Crystal	Symmetry	System	Method	Remark	Result
InGaZnO4 (amorphous, quench rate = 270 K/ps)	-	O atom (neighbours In at 2.18 Å (which has 5 O), In at 2.22 Å (5 O), In at 2.26 Å (6 O), In at 2.27 Å (5 O)), pristine structure from quench run 8	LAK ΔSCF on r2SCAN geometries	not checked against measurements; a learned potential made the glass	O 1s core-level binding energy shift relative to the O average in the defect-free film -0.28 eV
m-phase HfO2(010) film between TiN(001) contacts	-	added O atom (bonded to 5 Ti at 2.12 to 2.22 Å; in the electrode's outer plane) at O on N's site (in the electrode's outer plane) in a stack	LAK ΔSCF on r2SCAN geometries	atoms' shifts narrowly missed their lab check; one small model of the interface; the stack has a lower, rebuilt form; the shift's zero is unsure by a few tenths of an eV	O 1s XPS chemical shift relative to the average binding energy 3–5.5 Å from the metal electrode in defect-free monoclinic HfO2(010) -0.50 eV
amorphous Ga2O3	-	O atom (neighbours Ga at 1.84 Å (which has 5 O), Ga at 1.86 Å (4 O), Ga at 1.88 Å (5 O); 2.57 Å from the defect) at interstitial H (charge -1; as H on metal; nearest metals Ga at 1.6 Å, Ga at 2.8 Å, Ga at 2.9 Å, Ga at 3.0 Å and Ga at 3.2 Å)	HSE06 ΔSCF on r2SCAN geometries	not checked against measurements; a learned potential made the glass; usually not the lowest form at this charge; without the cell's charged background, about 0.2 eV higher per unit of positive charge	O 1s core-level binding energy shift relative to the O average in the defect-free film -0.35 eV
diamond-cubic Ge	Fd-3m	interstitial F next to interstitial O, at the measured lattice, charge -1, atom: O with 2 Ge at 1.79 to 1.80 Å, part of the defect	r2SCAN ΔSCF	such values missed their lab check; one k-point can split like atoms by about 0.3 eV	O 1s binding energy minus that of interstitial oxygen in charge state 0 -0.33 eV; O 1s initial-state CLS vs. O_i (q = 0) -0.34 eV; final-state component of the O 1s CLS (vs. O_i with q = 0) 0.01 eV
alpha-Al2O3	R-3c	Ga on Al's site next to interstitial O, charge -2, atom: O with 4 Al at 1.87 to 1.92 Å and 4 O at 2.14 to 2.43 Å, part of the defect	r2SCAN ΔSCF	such values missed their lab check	ΔEB(O 1s) relative to the perfect crystal -2.12 eV; initial-state contribution to the O 1s core-level shift relative to the perfect crystal -2.11 eV; final-state contribution to the O 1s core-level shift relative to the perfect crystal -0.01 eV
amorphous SiO2 with a monoclinic HfO2(001) overlayer	-	O atom (bonded to 1 Si at 1.66 Å and 2 Hf at 2.18 to 2.26 Å; 2.1 Å from the defect's centre; 0.1 Å into the amorphous SiO2 from the interface) at an O vacancy (charge +2; 0.5 Å into the monoclinic HfO2 from the interface) in a stack	HSE06 ΔSCF	atoms' shifts narrowly missed their lab check; one small model of the interface; atoms move off their sites; includes this model's interface dipole	O 1s CLS vs. the average BE in the defect-free m-HfO2 interior 1.90 eV
(101)-oriented α-cristobalite SiO2 with 4.9 × 10¹⁴ surface Si-CH3 groups/cm²	-	O atom (in CO; bonded to C) of reacted CO (turned into C2H3O (with CH3 from the slab, on Si)), surface coverage 0.61 nm⁻²	HSE06 ΔSCF on r2SCAN+rVV10 geometries	not checked against measurements; other products may be lower	O 1s BE shift (reference: O attached to C in CO vapor) -5.76 eV
amorphous In-Zn oxide (In:Zn = 1:1)	-	O atom (of a hydroxyl; neighbours In at 2.15 Å (which has 6 O), In at 2.23 Å (5 O), In at 2.43 Å (5 O); H at 0.976 Å; 0.98 Å from the defect) at interstitial H (charge -1; as a hydroxyl; nearest metals In at 2.6 Å, In at 2.6 Å, Zn at 2.7 Å, In at 2.7 Å and Zn at 2.7 Å)	LAK ΔSCF on r2SCAN geometries	a learned potential made the glass; the structure isn't a minimum in HSE06; it may ionize in a larger cell; metals trap two of the electrons, and in HSE06 such forms are almost never as stable as charge +1; includes a lasting rearrangement of the glass; without the cell's charged background, about 0.2 eV higher per unit of positive charge	O 1s core-level binding energy shift relative to the O average in the defect-free film 1.84 eV
amorphous SiO2 capped with amorphous ZrO2	-	O atom (bonded to 2 Si at 1.63 Å with an angle of 130°; 0.1 Å into the amorphous ZrO2 from the interface) in a stack	PBEsol ΔSCF on HSE06 geometries	atoms' shifts narrowly missed their lab check; one small model of the interface	core-level shift (CLS) of O 1s from its mean binding energy at interior sites of the amorphous ZrO2 1.51 eV; initial-state O 1s core-level shift with respect to the average line position inside the a-ZrO2 0.13 eV; O 1s binding-energy shift due to final-state effects (reference: average line inside the amorphous ZrO2 film) 1.38 eV
monoclinic HfO2(010) between W(110) electrodes with 5.6 more O per nm²	-	O atom (bonded to 4 Hf at 2.12 to 2.39 Å; 3.5 Å from the defect's centre; 4.1 Å into the monoclinic HfO2(010) from the electrode's outer plane) at N on O's site (1.7 Å into the monoclinic HfO2(010) from the electrode's outer plane) in a stack	LAK ΔSCF on r2SCAN geometries	atoms' shifts narrowly missed their lab check; one small model of the interface	defect-induced shift in the O 1s binding energy of the same atom -0.11 eV
SiO2 on Si(001) under 1.5% biaxial tension	-	O atom (bonded to 3 Si at 1.75 to 1.92 Å; 2.6 Å from the defect's centre; 1.6 Å into the Si from the interface) at interstitial H (charge +1; 0.4 Å into the amorphous SiO2 from the interface) in a stack	PBEsol ΔSCF on HSE06 geometries	atoms' shifts narrowly missed their lab check; one small model of the interface; includes a wider rearrangement of the stack; a final state kept from drawing electrons into an empty level	defect-induced shift in the O 1s binding energy of the same atom 1.83 eV; O 1s initial-state shift referenced to the same atom without the defect 2.39 eV; screening part of the defect-induced O 1s core-level shift (same atom, with vs. without the defect) -0.56 eV
Si(111):H with a single H on every topmost Si atom	-	O atom (bonded to Ru; one of 2 alike) of intact adsorbed RuO4, surface coverage 0.87 nm⁻²	r2SCAN ΔSCF on r2SCAN+rVV10 geometries	not checked against measurements; at best metastable, as a reacted form is lower; a bond of the surface opens; less sure, as electrons probably drifted into a level that the hole pulls down	O 1s BE shift (reference: O attached to Ru in RuO4 vapor) -4.47 eV; final-state relaxation contribution to the O 1s chemical shift from oxygen bonded to ruthenium in the free RuO4 molecule -3.42 eV
amorphous In-Ga-Zn oxide (In:Ga:Zn = 1:3:6)	-	O atom (neighbours Ga at 1.82 Å (which has 4 O), Ga at 1.84 Å (4 O), Zn at 2.12 Å (4 O); 2.24 Å from the defect) at an O vacancy (charge +2; the missing O was bonded to 1 Ga and 3 Zn; nearest metals Zn at 1.9 Å, Zn at 2.4 Å, Ga at 2.8 Å, Zn at 3.0 Å and Zn at 3.1 Å)	HSE06 ΔSCF on r2SCAN geometries	not checked against measurements; a learned potential made the glass; without the cell's charged background, about 0.2 eV higher per unit of positive charge	O 1s core-level binding energy shift relative to the O average in the defect-free film 0.55 eV
amorphous In-Ga-Zn oxide (In:Ga:Zn = 2:1:2)	-	O atom (of a hydroxyl; neighbours Ga at 1.96 Å (which has 5 O), In at 2.25 Å (6 O), In at 2.43 Å (5 O); H at 0.991 Å; 0.99 Å from the defect) at interstitial H (charge -1; as a hydroxyl; nearest metals Ga at 2.3 Å, In at 2.4 Å, In at 2.6 Å, Zn at 2.7 Å and In at 2.9 Å)	r2SCAN ΔSCF	a learned potential made the glass; metals trap two of the electrons, and in HSE06 such forms are almost never as stable as charge +1; without the cell's charged background, about 0.2 eV higher per unit of positive charge	O 1s core-level binding energy shift relative to the O average in the defect-free film 1.20 eV
amorphous In-Ga-Zn oxide (In:Ga:Zn = 2:1:1)	-	O atom (of a hydroxyl; neighbours Ga at 1.87 Å (which has 4 O), Ga at 1.92 Å (5 O); H at 1.004 Å; 1.0 Å from the defect) at an O vacancy holding two H (charge +2; as one H on metal and a hydroxyl; the missing O was bonded to 2 Ga and 1 Zn; nearest metals Ga at 1.8 Å, Ga at 1.9 Å, Zn at 2.1 Å, Ga at 2.5 Å and Ga at 3.7 Å)	r2SCAN ΔSCF	a learned potential made the glass; without the cell's charged background, about 0.2 eV higher per unit of positive charge	O 1s core-level binding energy shift relative to the O average in the defect-free film 1.93 eV
amorphous mixed oxide of indium, gallium and zinc in the atomic proportions 1:4:1	-	O atom (neighbours Ga at 1.87 Å (which has 4 O), Ga at 1.92 Å (4 O), Ga at 2.12 Å (5 O); 3.95 Å from the defect) at an O vacancy (charge +2; the missing O was bonded to 1 In and 2 Ga; nearest metals Ga at 2.4 Å, In at 2.5 Å, Ga at 2.9 Å, Ga at 2.9 Å and Ga at 3.3 Å)	HSE06 ΔSCF on r2SCAN geometries	not checked against measurements; a learned potential made the glass; without the cell's charged background, about 0.2 eV higher per unit of positive charge	O 1s core-level binding energy shift relative to the O average in the defect-free film 0.23 eV